Formula; Space group; Case; Method; Remark; Result
unterminated 4H-SiC(112̄0) surface; -; Cl atom (bonded to Si of the surface) of reacted SiCl4 (split into Cl3Si (on C and Si) and Cl (on Si)), adsorption density 0.93 nm⁻²; HSE06 ΔSCF on r²SCAN+rVV10 geometries; "not checked against measurements; other products may be lower"; Cl 2p3/2 binding energy shift relative to Cl bonded to Si in gas-phase SiCl₄ -2.55 eV
the reaction CH3C(CH2)OH* → CH3C(CH2)O* + H* on Pt(111); -; -; RPBE//rev-vdW-DF2; -; "Ea from the adsorbed reactant 0.83 eV; ETS relative to the gas-phase reactant 0.45 eV"
polar Pca2_1 Hf₀.₅Zr₀.₅O₂(001) slab between two RuAl(110) electrodes held at the same potential; -; 8 cation planes thick, ordered alloy, CsCl-type RuAl strained to fit the film, abrupt single-domain model, polarization counted from cubic fluorite, with 1/2 O removed and 1/2 F added for each outermost cation at its top interface, polarized toward the top interface, planes counted from the interface that the polarization points away from; r²SCAN+rVV10; not checked against measurements; "average Bader charge of the cations in cation plane 7 2.67 e; average Bader charge of the cations in cation plane 8 2.32 e"
H-terminated Si(100)-(2×1) (one H per dimer atom); -; "band of the bend of CH bonded to two C and Hf (mixed with the C-C stretch of CH bonded to two C and Hf; the highest in wavenumber of 6 such; 2 modes per cell) at the reacting site after the step Si-H* + HfCp(NMe2)3 → Si-Hf(C5H5)(NMe2)2* + HNMe2, 1.2 nm² surface cell"; rev-vdW-DF2; "not checked against measurements; the product may have lower forms"; surface-normal component of the infrared intensity per cell 5.0 km/mol
amorphous In-Ga oxide (In:Ga = 3:1); -; "O atom (bonded to 2 In and 2 Ga; 3.63 Å from the defect) at interstitial H (charge +1; as a hydroxyl; nearest metals Ga at 2.5 Å, In at 2.5 Å, In at 2.6 Å, In at 2.6 Å and In at 3.1 Å)"; r2SCAN; "such values missed their lab check; a learned potential made the glass"; "nuclear quadrupole coupling constant C_Q of ¹⁷O 3.08 MHz; EFG asymmetry parameter η 0.08"
HfO₂-on-SiO₂ dielectric stack on the (110) surface of silicon; -; "Hf atom (bonded to 5 O at 2.00 to 2.18 Å and 1 H at 2.04 Å; bonded to the added H; 4.0 Å into the amorphous HfO2 from the SiO2/HfO2 interface nearest the channel's lower face) at interstitial H (charge -1; 3.7 Å into the amorphous HfO2 from the SiO2/HfO2 interface nearest the channel's lower face) in a stack"; HSE06 ΔSCF; "atoms' shifts narrowly missed their lab check; one small model of the interface; includes a wider rearrangement of the stack; without the defect, a final state kept from drawing electrons into an empty level; a final state kept from drawing electrons into an empty level; the frozen core made Hf's shifts 21% too large in test molecules"; Hf 4f core-level shift (CLS) referenced to the same atom in the defect-free cell 0.10 eV
a Si dangling bond (backed by two Si and one O) with added CH3 near the interface of SiO2 on Si0.75Ge0.25(001) strained to Si; -; 0.8 Å into the Si0.75Ge0.25 from interface 2; HSE06; "one site in one model; its depth differs with its charge"; net spin moment of the cell at charge 0 0.00 μ_B
InGaZnO₄; P2/m; complex of substitutional nitrogen on the oxygen site and the hydrogen interstitial (N(O)–Hᵢ), ordered-cation cell, O site, neighbours 2 Ga + 2 Zn, d_avg = 2.03 Å, M = 1 μB (q = +3), M = 0 μB (q = +2), metastable at q = +2; r2SCAN; "one charge is never the lowest (negative U); the pair isn't bound at some charges; one charge would lose its carrier to a band; from an extrapolated curve; such barriers missed their lab check, and real ones can be far lower"; "electron capture barrier Eb (classical, CCD, initial charge state q = +3) 0.04 eV; Eb (Marcus), electron capture, q = +3 0.07 eV; classical hole trapping barrier from configuration-coordinate potential energy curves, defect charge +2 before capture 0.31 eV; Marcus activation energy for hole capture by the defect in charge state +2 0.31 eV"
β-Ga₂O₃; C2/m; nickel interstitial (Niᵢ), charge state +2, 2 unpaired electrons, free-carrier scattering neglected, defect concentration 1 × 10²⁰ cm⁻³; PBEsol (partly with r²SCAN force constants) + T-matrix and Boltzmann transport; "the same calculation in r2SCAN missed its lab check on dopants that give free carriers; the defect's scattering is probably a little low; leaves out scattering by the defect's spin or reorientation; the longest shear waves are probably too slow"; average phonon-defect scattering rate at 1 THz 1.0 ns⁻¹
single Ni-for-Ti substitution 1.3 Å deep in the Si-terminated C49-TiSi₂(021) slab; -; cell axes a < c < b, Ni moves off the lattice site on relaxation; r²SCAN+rVV10 on rescaled rev-vdW-DF2 geometries; "the same calculation in rev-vdW-DF2 missed its lab check on pure metals; the real surface would probably be partly covered by its own adatoms"; "Ni-for-Ti replacement energy (reference states: ferromagnetic solid for Ni, elemental solid for Ti) 2.11 eV; segregation energy relative to the equivalent site 4.5 Å below the surface (negative if this site is favored) -0.61 eV"
wurtzite GaN co-doped with Li (8.33% of cation sites) and P (8.33% of cation sites); -; no applied stress, one quasirandom Ga₄₀Li₄P₄N₄₈ supercell, lowest-energy route found for polarity inversion of 48 f.u., path unconstrained; LDA; not checked against measurements; ferroelectric switching barrier 78.1 meV per formula unit
Mn diffusion along the coincidence-site-lattice interface between Cu(111) and Ti(0001); -; 4:3 interface supercell, azimuthal rotation 30°, misfit strain of -0.6% and -0.6% taken up by Ti; r2SCAN; "this method missed its lab check; an idealized interface"; "substitutional Mn energy relative to the most stable Mn site there 0.00 eV; relative energy of the substitutional Mn–vacancy pair on Cu sites, referenced to the most stable Mn state there 0.57 eV"